Q: What does r2SCAN + spin-orbit coupling give for AgInSeS in Cc (remark: The undoped crystal's own electrons and holes change the coefficient by 10 μV/K or more up to 10¹⁹ per cm³ at 900 K, and the second set's often at heavier doping and lower temperature too. Those values, of which some even have their sign reversed, hang on the gap, and on giving electrons and holes the same relaxation time. r2SCAN usually makes a gap too narrow. HSE06 gives these bands a gap of 1.22 eV)?
A: The undoped Seebeck coefficient (600 K) is -408 μV/K and the undoped Seebeck coefficient (900 K) is -280 μV/K.

Q: What does r2SCAN + spin-orbit coupling give for dithallium tritelluride (Tl₂Te₃) in C2/c (remark: The undoped crystal's own electrons and holes change the coefficient by 10 μV/K or more up to 10¹⁸ per cm³ at 600 K and up to 10¹⁹ at 900 K, and the second set's often at heavier doping and lower temperature too. Those values, of which some even have their sign reversed, hang on the gap, and on giving electrons and holes the same relaxation time. r2SCAN usually makes a gap too narrow. HSE06 gives these bands a gap of 0.68 eV)?
A: The undoped Seebeck coefficient (300 K) is -367 μV/K, the undoped Seebeck coefficient (600 K) is -244 μV/K and the undoped Seebeck coefficient (900 K) is -208 μV/K.

Q: What does r2SCAN + spin-orbit coupling give for TeSe₂ in P3̄m1 (remark: The undoped crystal's own electrons and holes change the coefficient by 10 μV/K or more up to 10¹⁹ per cm³ at 300 K, up to 10²⁰ at 600 K and up to 10²⁰ at 900 K, and the second set's often at heavier doping and lower temperature too. Those values hang on the gap, and on giving electrons and holes the same relaxation time. r2SCAN usually makes a gap too narrow. HSE06 gives these bands a gap of 0.15 eV)?
A: The undoped Seebeck coefficient (a, 300 K) is -1 μV/K, the undoped Seebeck coefficient (a, 600 K) is 10 μV/K, the undoped Seebeck coefficient (a, 900 K) is 6 μV/K, the undoped Seebeck coefficient (c, 300 K) is 25 μV/K, the undoped Seebeck coefficient (c, 600 K) is 79 μV/K and the undoped Seebeck coefficient (c, 900 K) is 98 μV/K.

Q: What does HSE06 + spin-orbit coupling give for NbRuP (niobium ruthenium phosphide) in Pnma?
A: The undoped Seebeck coefficient (c, 300 K) is 9 μV/K, the undoped Seebeck coefficient (c, 600 K) is 19 μV/K and the undoped Seebeck coefficient (c, 900 K) is 26 μV/K.